{"formula": "MgCd2Se3", "sg": "#1", "case": "Bi at the Se position (Bi_Se) (site 1 of 6), substitution level 1/12", "xc": "DFT (LDA)", "remark": "doubtful: the moment doesn't fit the electron count, so bands are partly filled on this k-mesh", "M_tot per cell [μB]": 0.556, "highest spin moment of any atom [μB]": 0.164}
{"formula": "LiSb3O8", "sg": "#14", "case": "Pd at the Li position (Pd_Li), substitution level 1/4", "xc": "MGGAC", "remark": "doubtful: the moment doesn't fit the electron count, so bands are partly filled on this k-mesh", "M_tot per cell [μB]": 1.935, "highest spin moment of any atom [μB]": 1.552}
{"formula": "In4Ga3P3As4", "sg": "#8", "case": "Ti at the In position (Ti_In) (next to 3 As and 1 P), substitution level 1/12", "xc": "LC-ωPBE", "M_tot per cell [μB]": 1}
{"formula": "SrFeGa4", "sg": "#51", "case": "Al at the Ga position (Al_Ga) (4-fold site), substitution level 1/16", "xc": "DFT (r2SCAN)", "remark": "doubtful: a label or description may not fit the structure that was computed", "M_tot per cell [μB]": 6.202}
{"formula": "In2GaN3", "sg": "#20", "case": "neutral Ga vacancy (V_Ga), 24 atoms/cell", "xc": "AK13", "M_tot per cell [μB]": 2.999, "highest spin moment of any atom [μB]": 0.626}
{"formula": "Al7P2AsSb4", "sg": "#160", "case": "Ge at the Sb position (Ge_Sb) (site 1 of 4), substitution level 1/16", "xc": "DFT (LDA)", "remark": "doubtful: the moment doesn't fit the electron count, so bands are partly filled on this k-mesh", "M_tot per cell [μB]": 0.544, "highest spin moment of any atom [μB]": 0.090}
{"formula": "Zn3PBrI2", "sg": "#6", "case": "neutral I vacancy (V_I) (2-fold site), 28 atoms/cell", "xc": "DFT-PBEsol", "M_tot per cell [μB]": 1, "highest spin moment of any atom [μB]": 0.196}
{"formula": "SrLa2RuO6", "sg": "#148", "case": "neutral Li at an interstitial site (Li_i), 30 atoms/cell", "xc": "DFT-PBEsol", "M_tot per cell [μB]": 5, "highest spin moment of any atom [μB]": 1.148}